First-principles data

cesium silver bismuth bromide (space group No. 139), tellurium replacing bromine (Te_Br), 1 in every 18 substituted by LAK -> total magnetization of the cell 1 μB, largest on-site spin moment 0.458 μB
Zn7S5Te2 (space group No. 8), neutral zinc vacancy (V_Zn) (site 3 of 7), supercell size: 28 atoms by optB88-vdW (remark: doubtful: the moment doesn't fit the electron count, so bands are partly filled on this k-mesh) -> total magnetization of the cell 0.837 μB, largest on-site spin moment 0.287 μB
Te4O9 (space group R-3), As substituting for Te (6-fold site), 1 in 8 by rev-vdW-DF2 (remark: doubtful) -> total magnetization of the cell 0.307 μB, largest on-site spin moment 0.019 μB
UIr2 (space group No. 227), lanthanum replacing uranium (La_U), 1 in every 8 substituted by HSE06 (remark: doubtful) -> total magnetization of the cell 16.47 μB
zinc blende aluminum arsenide (space group No. 216), iridium replacing aluminum (Ir_Al), 1 in every 27 substituted by r²SCAN+D3(BJ)-ATM (remark: doubtful) -> total magnetization of the cell 0.250 μB, largest on-site spin moment 0.095 μB
Cd5Zn3S7Se (space group No. 156), phosphorus replacing sulfur (P_S) (site 5 of 7), 1 in every 21 substituted by TASK (remark: doubtful: the moment doesn't fit the electron count, so bands are partly filled on this k-mesh) -> total magnetization of the cell 0.575 μB, largest on-site spin moment 0.093 μB
Li2PbGeCl6 (space group No. 146), zinc replacing lithium (Zn_Li) (site 1 of 2), 1 in every 6 substituted by r2SCAN -> total magnetization of the cell 1 μB, largest on-site spin moment 0.385 μB
FePt6Cu (space group No. 225), neutral antisite iron on the copper sublattice (Fe_Cu), supercell size: 32 atoms by r2SCAN (remark: not the ground state; doubtful) -> total magnetization of the cell 22.55 μB
cesium hexafluoroplatinate(IV) (space group No. 164), strontium replacing cesium (Sr_Cs), 25% Sr doping by LDA -> total magnetization of the cell 1 μB, largest on-site spin moment 0.647 μB
LaIrO4 (space group No. 14), cobalt replacing iridium (Co_Ir), 1 in every 4 substituted by HSE06 -> total magnetization of the cell 2 μB, largest on-site spin moment 1.849 μB
Ga3Al2B3P8 (space group P222), Ge substituting for Ga (site 2 of 2), 1 in 6 by LDA (remark: doubtful) -> total magnetization of the cell 0.000 μB, largest on-site spin moment 0.000 μB
ZrRhAs (space group F-43m), neutral Zr-on-Rh antisite, 24-atom cell by PBEsol+SOC -> total magnetization of the cell 3.069 μB, largest on-site spin moment 0.725 μB, max. abs. orbital moment on a single atom 0.015 μB